First-principles data

| crystal | theory | interfacial energy σ [J m⁻²] |
|---|---|---|
| Ti/ZnSe(001) stack | r2SCAN | -0.44 |
| ScSi/Si(001) stack, with segregated Se | r2SCAN | 0.77 |
| LaSn3 on 3C-SiC(001) | r2SCAN | 1.68 |
| CuZn on 4H-SiC(000-1) | r2SCAN | 2.35 |